Simulation summary

merenskyite (PdTe2), ε_[11-20] = -2%, uniaxial by rev-vdW-DF2 (remark: without LO-TO splitting) => maximum zone-center phonon frequency (no LO-TO splitting) 181 1/cm
KPtO6I [P312] by r²SCAN+D3(BJ)-ATM (remark: without LO-TO splitting) => maximum zone-center phonon frequency (no LO-TO splitting) 673 1/cm
orthorhombic Ta2V3 [Fmmm], at 4 GPa by HSE06 (remark: without LO-TO splitting) => maximum zone-center phonon frequency (no LO-TO splitting) 275 1/cm
Ta3NbW2 [P4/mmm] by SevenNet-0 (machine-learned potential) (remark: without LO-TO splitting) => maximum zone-center phonon frequency (no LO-TO splitting) 156 1/cm
tetragonal CaZnAl6 [P4/mmm] by MACE-MPA-0 (machine-learned potential) (remark: without LO-TO splitting) => maximum zone-center phonon frequency (no LO-TO splitting) 365 1/cm
rhombohedral Al2B3P4As [R3m] by r²SCAN (remark: without LO-TO splitting) => maximum zone-center phonon frequency (no LO-TO splitting) 761 1/cm
In2GaAl2Sb5 [R3m] by PET-MAD-S 1.6 (machine-learned potential) (remark: without LO-TO splitting) => maximum zone-center phonon frequency (no LO-TO splitting) 317 1/cm
triclinic HgTlAlSeTe3 [P1] by HSE06 (remark: without LO-TO splitting) => maximum zone-center phonon frequency (no LO-TO splitting) 344 1/cm